Computed values

Formula & Case & Method & Remark & Distance between the attacked and leaving Si atoms [Å] & Si···O separation of the attacked centre and the guest molecule's O [Å] & Distance between the O of the molecule and the transferred H [Å] & d(Si_leaving–H_transferred) [Å] \\
\hline
hydrogenated amorphous silicon, with 10% H (modelled as H12Si108) & reaction Si-Si + CH3OH → Si-OCH3 + H-Si of one molecule with one Si-Si bond, at one 2.36 Å bond picked as typical, with the attacked Si bonded to 4 Si, and the leaving Si to 4 Si at angles of 88°, 102° and 111° to the bond, in the product & r2SCAN+rVV10 & a learned potential made the glass & 3.60 & 1.71 & 4.12 & 1.50 \\